Crystal & System & Theory & Remark & Result \\
\hline
Si$_{0.5}$Ge$_{0.5}$(100)-(2×1) with one H per dimer atom, after substituting F for 3.3 H per nm² & lateral cell area of 1.23 nm² & r²SCAN+rVV10 & one random arrangement of the alloy & mean net atomic charge (Bader) before modification, surface Si that gains 1 added F neighbors 0.86 e; mean net atomic charge (Bader) after modification, surface Si with 1 added F neighbors 1.03 e; average bond length d$_{avg}$ of unbroken back bonds to Ge and Si (pre-modification, surface Si that bonds to 1 added F) 2.398 Å; average intact back-bond distance to Ge and Si on the modified surface, for surface Si coordinated by 1 added F 2.399 Å \\
Cu(110) + 8.4 I/nm² (adsorbed on the bare surface) & lateral cell area of 0.72 nm² & r²SCAN+rVV10 & a rebuilt layer, which a real surface needn't reach & mean net atomic charge (Bader) before modification, surface Cu that gains 1 added I neighbors -0.01 e; mean net atomic charge (Bader) after modification, surface Cu with 1 added I neighbors 0.08 e; avg. Cu-Cu back bond length, surface before modification, intact bonds, surface Cu with 1 added I 2.499 Å; mean Cu–Cu back-bond length after modification, intact back bonds of surface Cu bonded to 1 added I 2.515 Å \\
Cl/NiAl(110) with 17.3 Cl atoms nm⁻² adsorbed on the originally clean surface & lateral cell area of 0.92 nm² & r²SCAN+rVV10 & a rebuilt layer, which a real surface needn't reach & mean net atomic charge (Bader) before modification, surface Al that gains 1 added Cl neighbors 1.51 e; mean net atomic charge (Bader) after modification, surface Al with 1 added Cl neighbors 1.95 e; initial mean bond distance to back-bonded Ni neighbours, intact bonds, for surface Al that takes up 1 added Cl 2.509 Å; average backbond length to Ni after the modification for surface Al bound to 1 of the added Cl (intact backbonds only) 2.478 Å \\
HBr-covered InP(110) (8.2 HBr/nm², initially bare) & lateral cell area of 1.47 nm² & r²SCAN+rVV10 & a rebuilt layer, which a real surface needn't reach & mean Bader charge of lifted surface P bonded to 3 H from the added atoms, before modification -0.82 e; Bader charge after modification (mean), lifted surface P bonded to 3 added H 1.64 e \\
AlN(10$\bar{1}$0), initially unterminated, after 4.3 N/nm² were exchanged for 3 Cl each & lateral cell area of 0.93 nm² & r²SCAN+rVV10 & a rebuilt layer, which a real surface needn't reach & mean Bader charge of lifted surface Al bonded to 3 Cl from the added atoms, before modification 2.47 e; Bader charge after modification (mean), lifted surface Al bonded to 3 added Cl 2.47 e \\
reconstruction of the fluorinated rutile TiO$_{2}$ (110) facet with terminally bound and bridging F atoms, after HF adsorption (3.5 molecules nm⁻²) & lateral cell area of 1.15 nm² & r²SCAN+rVV10 & a rebuilt layer, which a real surface needn't reach; sensitive to the slab's thickness & mean net atomic charge (Bader) before modification, surface Ti that gains 1 added F neighbors 2.36 e; mean net atomic charge (Bader) after modification, surface Ti with 1 added F neighbors 2.42 e; ⟨d⟩ before modification (intact back bonds to F and O, surface Ti receiving 1 added F) 1.949 Å; mean bond distance ⟨r⟩ after surface treatment for the surviving backbonds to F and O of a surface Ti atom with 1 newly attached F 1.956 Å \\
rearranged form of amorphous Si3N4 with F and NH, after replacing 1.7 N per nm² by 3 F each & lateral cell area of 1.16 nm² & r²SCAN+rVV10 & a rebuilt layer, which a real surface needn't reach; one patch of a glass that a learned potential made & mean net atomic charge (Bader) before modification, surface Si that gains 1 added F neighbors 3.20 e; mean net atomic charge (Bader) after modification, surface Si with 1 added F neighbors 3.26 e; initial mean bond distance to back-bonded N neighbours, intact bonds, for surface Si that takes up 1 added F 1.756 Å; average backbond length to N after the modification for surface Si bound to 1 of the added F (intact backbonds only) 1.732 Å \\
amorphous SiO$_{2}$ with free OH (rearranged, 2.8 HCl adsorbed per nm²) & lateral cell area of 1.45 nm² & r²SCAN+rVV10 & a rebuilt layer, which a real surface needn't reach; one patch of a glass that a learned potential made & mean net atomic charge (Bader) before modification, surface O that gains 1 added H neighbors -1.59 e; mean net atomic charge (Bader) after modification, surface O with 1 added H neighbors -1.38 e; initial mean bond distance to back-bonded Si neighbours, intact bonds, for surface O that takes up 1 added H 1.650 Å; average backbond length to Si after the modification for surface O bound to 1 of the added H (intact backbonds only) 1.626 Å \\
HF-covered MgO(100) (11.4 HF/nm², initially bare) & lateral cell area of 1.41 nm² & r²SCAN+rVV10 & a rebuilt layer, which a real surface needn't reach & mean Bader charge of lifted surface Mg bonded to 2 F from the added atoms, before modification 1.74 e; Bader charge after modification (mean), lifted surface Mg bonded to 2 added F 1.77 e; d$_{avg}$ of uncleaved magnesium–oxygen back bonds before the surface is modified (surface Mg subsequently raised and coordinated by 2 added F) 2.098 Å; average length of the remaining back bonds to O on the modified surface, for lifted surface Mg binding 2 added F 2.042 Å \\
initially bare amorphous HfO2, after replacing 2.5 O per nm² by 2 Br each & 1.20 nm² cell & r²SCAN+rVV10 & a rebuilt layer, which a real surface needn't reach; one patch of a glass that a learned potential made & mean net atomic charge (Bader) before modification, surface Hf that gains 1 added Br neighbors 2.67 e; mean net atomic charge (Bader) after modification, surface Hf with 1 added Br neighbors 2.66 e; initial mean bond distance to back-bonded O neighbours, intact bonds, for surface Hf that takes up 1 added Br 2.128 Å; average backbond length to O after the modification for surface Hf bound to 1 of the added Br (intact backbonds only) 2.104 Å \\
initially bare α-Al2O3(0001), after adsorbing 0.7 HF per nm² & 1.37 nm² cell & r²SCAN+rVV10 & - & mean net atomic charge (Bader) before modification, surface O that gains 1 added H neighbors -1.71 e; mean net atomic charge (Bader) after modification, surface O with 1 added H neighbors -1.51 e; initial mean bond distance to back-bonded Al neighbours, intact bonds, for surface O that takes up 1 added H 1.791 Å; average backbond length to Al after the modification for surface O bound to 1 of the added H (intact backbonds only) 1.949 Å \\
wurtzite ZnO(10$\bar{1}$0) with 11.9 H/nm² adsorbed on the bare surface & lateral cell area of 1.34 nm² & r²SCAN+rVV10 & - & mean net atomic charge (Bader) before modification, surface O that gains 1 added H neighbors -1.24 e; mean net atomic charge (Bader) after modification, surface O with 1 added H neighbors -1.26 e; initial mean bond distance to back-bonded Zn neighbours, intact bonds, for surface O that takes up 1 added H 1.885 Å; average backbond length to Zn after the modification for surface O bound to 1 of the added H (intact backbonds only) 2.044 Å \\
Ru(0001) + 11.9 Br/nm² (adsorbed on the bare surface) & lateral cell area of 0.76 nm² & r²SCAN+rVV10 & a rebuilt layer, which a real surface needn't reach & mean Bader charge of lifted surface Ru bonded to 5 Br from the added atoms, before modification -0.06 e; Bader charge after modification (mean), lifted surface Ru bonded to 5 added Br 0.90 e \\
Ir(111) + 1.3 S/nm² (adsorbed on the bare surface) & lateral cell area of 0.76 nm² & r²SCAN+rVV10 & - & mean net atomic charge (Bader) before modification, surface Ir that gains 1 added S neighbors -0.07 e; mean net atomic charge (Bader) after modification, surface Ir with 1 added S neighbors 0.04 e; avg. Ir-Ir back bond length, surface before modification, intact bonds, surface Ir with 1 added S 2.699 Å; mean Ir–Ir back-bond length after modification, intact back bonds of surface Ir bonded to 1 added S 2.734 Å \\
initially bare RuAl(110), after adsorbing 12.0 S per nm² & 1.00 nm² cell & r²SCAN+rVV10 & a rebuilt layer, which a real surface needn't reach; r2SCAN+rVV10's magnetism here may be an artefact & mean Bader charge of lifted surface Al bonded to 3 S from the added atoms, before modification 1.72 e; Bader charge after modification (mean), lifted surface Al bonded to 3 added S 2.25 e; d$_{avg}$ of uncleaved aluminum–ruthenium back bonds before the surface is modified (surface Al subsequently raised and coordinated by 3 added S) 2.578 Å; average length of the remaining back bonds to Ru on the modified surface, for lifted surface Al binding 3 added S 2.646 Å \\
initially bare bixbyite Y2O3(111), after replacing 6.2 O per nm² by 2 Cl each & 1.94 nm² cell & r²SCAN+rVV10 & a rebuilt layer, which a real surface needn't reach & mean net atomic charge (Bader) before modification, surface Y that gains 3 added Cl neighbors 2.18 e; mean net atomic charge (Bader) after modification, surface Y with 3 added Cl neighbors 2.18 e; initial mean bond distance to back-bonded O neighbours, intact bonds, for surface Y that takes up 3 added Cl 2.247 Å; average backbond length to O after the modification for surface Y bound to 3 of the added Cl (intact backbonds only) 2.252 Å \\
rearranged form of bare C54-TiSi2(001), after adsorbing 5.1 H per nm² & lateral cell area of 1.57 nm² & r²SCAN+rVV10 & - & mean net atomic charge (Bader) before modification, surface Ti that gains 1 added H neighbors 1.24 e; mean net atomic charge (Bader) after modification, surface Ti with 1 added H neighbors 1.27 e; average bond length d$_{avg}$ of unbroken back bonds to Si and Ti (pre-modification, surface Ti that bonds to 1 added H) 2.648 Å; average intact back-bond distance to Si and Ti on the modified surface, for surface Ti coordinated by 1 added H 2.690 Å \\
H-terminated Si(111) (one H per top Si atom) with 5.2 H per nm² replaced by Cl & lateral cell area of 1.15 nm² & r²SCAN+rVV10 & - & mean net atomic charge (Bader) before modification, surface Si that gains 1 added Cl neighbors 0.67 e; mean net atomic charge (Bader) after modification, surface Si with 1 added Cl neighbors 0.65 e; avg. Si-Si back bond length, surface before modification, intact bonds, surface Si with 1 added Cl 2.346 Å; mean Si–Si back-bond length after modification, intact back bonds of surface Si bonded to 1 added Cl 2.348 Å \\
Mo(110) + 1.2 Br/nm² (adsorbed on the bare surface) & lateral cell area of 0.84 nm² & r²SCAN+rVV10 & - & mean net atomic charge (Bader) before modification, surface Mo that gains 1 added Br neighbors -0.07 e; mean net atomic charge (Bader) after modification, surface Mo with 1 added Br neighbors 0.09 e; avg. Mo-Mo back bond length, surface before modification, intact bonds, surface Mo with 1 added Br 2.695 Å; mean Mo–Mo back-bond length after modification, intact back bonds of surface Mo bonded to 1 added Br 2.720 Å \\
initially bare Au(100), after adsorbing 17.8 Br per nm² & 1.34 nm² cell & r²SCAN+rVV10 & a rebuilt layer, which a real surface needn't reach & mean Bader charge of lifted surface Au bonded to 4 Br from the added atoms, before modification -0.05 e; Bader charge after modification (mean), lifted surface Au bonded to 4 added Br 0.50 e; mean interatomic distance r(Au–Au) in the intact back bonds before the surface is modified, for a lifted surface Au that goes on to bind 4 added Br 2.900 Å; final (post-modification) average length of the surviving Au–Au back bonds of a lifted surface Au that has gained 4 Br from the added atoms 3.340 Å \\
bixbyite In$_{2}$O$_{3}$(111) slab with 20.3 H adatoms per nm² on its originally bare surface & lateral cell area of 1.78 nm² & r²SCAN+rVV10 & a rebuilt layer, which a real surface needn't reach; electrons probably enter the slab's conduction band, so it's sensitive to the cell and method & mean Bader charge of lifted surface O bonded to 2 H from the added atoms, before modification -1.25 e; Bader charge after modification (mean), lifted surface O bonded to 2 added H -1.24 e \\
slab of GaN(0001) passivated with OH on ¾ of its uppermost Ga atoms and H$_{2}$O on the remaining ¼, at an added HCl coverage of 3.8 per nm² & lateral cell area of 1.05 nm² & r²SCAN+rVV10 & a rebuilt layer, which a real surface needn't reach; the polar slab has an unscreened field; the starting surface has a lower form & mean Bader charge of lifted surface O bonded to 1 H from the added atoms, before modification -1.25 e; Bader charge after modification (mean), lifted surface O bonded to 1 added H -1.26 e \\
initially bare Ag(111), after adsorbing 4.6 Cl per nm² & 0.86 nm² cell & r²SCAN+rVV10 & - & mean net atomic charge (Bader) before modification, surface Ag that gains 1 added Cl neighbors -0.02 e; mean net atomic charge (Bader) after modification, surface Ag with 1 added Cl neighbors 0.15 e; avg. Ag-Ag back bond length, surface before modification, intact bonds, surface Ag with 1 added Cl 2.881 Å; mean Ag–Ag back-bond length after modification, intact back bonds of surface Ag bonded to 1 added Cl 2.876 Å \\
Al(110) + 1.1 Cl/nm² (adsorbed on the bare surface) & lateral cell area of 0.90 nm² & r²SCAN+rVV10 & - & mean net atomic charge (Bader) before modification, surface Al that gains 1 added Cl neighbors -0.07 e; mean net atomic charge (Bader) after modification, surface Al with 1 added Cl neighbors 0.80 e; avg. Al-Al back bond length, surface before modification, intact bonds, surface Al with 1 added Cl 2.790 Å; mean Al–Al back-bond length after modification, intact back bonds of surface Al bonded to 1 added Cl 2.850 Å \\